{"compound": "WSe2 (monolayer)", "system": "recoil ejection of Se from the surface, kick 25° from the outward normal at a random open azimuth to the Se atom, which has 3 Se-W bonds to the surface and is outermost, 1.51 nm² cell at 0 K, one trajectory after a recoil of 6.472 eV", "method": "r2SCAN molecular dynamics", "restoring force F acting on the recoiling Se atom at 244.56 fs [eV/Å]": 0.13}